Computed values

formula, case, functional, remark, initial-state O 1s core-level binding energy shift relative to the O average in the defect-free film [eV], initial-state chemical shift of the O 1s XPS binding energy from the same atom's defect-free value [eV]
InGaZnO4 in the amorphous state, "O atom (bonded to 1 In, 1 Ga and 1 Zn; 3.06 Å from the defect) at interstitial H (charge +1; as a hydroxyl; nearest metals Zn at 2.3 Å, Zn at 2.3 Å, Zn at 2.6 Å, Zn at 2.6 Å and In at 2.8 Å)", r²SCAN, "not checked against measurements; a learned potential made the glass; without the cell's charged background, about 0.2 eV higher per unit of positive charge; with the core hole its sign may differ", 0.17, -0.12